a-InGaZnO4 (low density, 5.53 g/cc), O atom (bonded to 1 In and 2 Ga; 3.62 Å from the defect) at interstitial H (charge +1; as a hydroxyl; nearest metals Zn at 2.3 Å, Ga at 2.4 Å, Zn at 2.8 Å, Zn at 2.9 Å and Zn at 3.1 Å) by LAK on r2SCAN geometries (remark: such values missed their lab check; a learned potential made the glass) -> C_Q(¹⁷O) 4.38 MHz